Compound & Symmetry & Functional & Plasma frequency [eV] & Fermi velocity vF (rms) [×10⁵ m/s] & Figure of merit ρ0λ [×10⁻¹⁶ Ω m²] & Minimum plasma frequency [eV] & Maximum plasma frequency [eV] & ρλ product along the best axis [×10⁻¹⁶ Ω m²] \\
\hline
TiNiZn2 & I4/mmm & r²SCAN & 3.63 & 3.82 & 15.2 & 3.17 & 3.83 & 13.5 \\
CaMgPd2 & P4/mmm & r²SCAN & 5.90 & 7.91 & 12.0 & 5.53 & 6.07 & 10.9 \\